| formula | symmetry | theory | 4d-projected electron count per Ag site in the occupied bands | occupied Ag 4d band center relative to the valence band maximum [eV] | 3d-projected electron count per Ti site in the occupied bands | occupied Ti 3d band center relative to the valence band maximum [eV] | 3p-projected electron count per S site in the occupied bands | occupied S 3p band center relative to the valence band maximum [eV] |
|---|---|---|---|---|---|---|---|---|
| Ag8TiS6 | Pna2_1 | r2SCAN meta-GGA | 9.8 | -3.44 | 2.7 | -2.56 | 4.9 | -2.93 |